Computed values

SrOs2O6 [P63/mcm]
functional: GGA-PBEsol
B0: 101 GPa

HfPdAu [I4mm, tetragonal]
functional: HSE
elastic stiffness constant C13: 119.2 GPa
elastic stiffness constant C33: 305.1 GPa
elastic stiffness constant C44: 74.25 GPa
Voigt-Reuss-Hill Poisson ratio ν_VRH: 0.322

As7PS12 [Pm, monoclinic], in the unit cell of Sb7PS12
functional: rev-vdW-DF2
electron effective mass m*: 0.40 m₀

Sc4Ru3Pd [P4/mmm, tetragonal]
functional: WC
D(E) averaged from about 0.4 eV below to about 0.4 eV above EF: 0.638 states/eV per atom